Computed values

In the lab, AlN (P63mc) shows a formation enthalpy of -76.47 kcal/mol (single crystal, 298.15 K, direct nitridation calorimetry). Within DFT-LDA, aluminium nitride (AlN) is found to have a formation enthalpy of -1.79 eV/atom.
Within PBE+D3(BJ), In2GaAlSe6 (P-6m2) is found to have a mean atomic volume of 25.0 A^3/atom.
Within HSE, a sheet of HfSSe (uniaxial strain of +1.6% parallel to the shortest primitive vector) is found to have an ionization potential (IP) of 6.34 eV.
Within rSCAN, Ga3As2Sb (#156) is found to have a formation enthalpy of -0.35 eV/atom.